Calculated properties

Task: estimate the r²SCAN+rVV10 result for the reaction Si-Si + NH3 → Si-NH2 + H-Si of one molecule with one Si-Si bond in Si40C44H60 model of a-SiC:H at 42 at% H (at one 2.33 Å bond picked as typical, with the attacked Si bonded to 1 H, 1 C and 2 Si, and the leaving Si to 3 C and 1 Si at angles of 99°, 103° and 114° to the bond, in the product) (remark: the glass is a bond-switching model; other bonds change too).
Answer: distance between the attacked and leaving Si atoms 3.06 Å, Si···N separation of the attacked centre and the guest molecule's N 1.73 Å, d(N_molecule–H_transferred) 2.09 Å and internuclear distance r from the migrating H to the leaving-group Si 1.47 Å

Q: What does r²SCAN+rVV10 give for the reaction Si-Si + H2 → Si-H + H-Si of one molecule with one Si-Si bond in a-Si:H (10% H, H12Si108 cell) (at one 2.36 Å bond picked as typical, with the attacked Si bonded to 4 Si, and the leaving Si to 4 Si at angles of 88°, 102° and 111° to the bond, with the molecule beside it, before it reacts) (remark: a learned potential made the glass)?
A: The distance between the attacked and leaving Si atoms is 2.37 Å, the d(Si–H) between the attacked atom and the attacking atom from the molecule is 3.24 Å, the interatomic distance between the reacting molecule's attacking H and the migrating H is 0.76 Å and the internuclear distance r from the migrating H to the leaving-group Si is 3.39 Å.